DFT results

V2IrPd3 [Pmm2] was studied in r2SCAN, where its nearest-neighbour V–Ir distance equals 2.61 Å, its nearest-neighbour V–Pd distance equals 2.67 Å and its nearest-neighbour Ir–Pd distance equals 2.70 Å.

GdMnTeO6 [C2/c] was studied in r2SCAN+U, where its electron DOS effective mass equals 2.3 m0, its 300 K effective density of conduction-band states N_C equals 8.7e+19 cm^-3, its gap to the next-higher conduction band in the same spin channel equals 0.01 eV, its energy distance to the bottom of the conduction band of opposite spin equals 1.10 eV, its m_h equals 2.7 m0 and its hole DOS mass m_dh equals 1.9 m0.

Pd2ZnAl2 [P4/mbm] was studied in r2SCAN, where its density of states at the Fermi energy equals 0.17 per eV per atom.

Sn3AsSe2 [I4/mmm] was studied in r2SCAN+rVV10, where its ε″ (interband, 3 eV) equals 18 and its ε″ (interband, 5 eV) equals 3.9.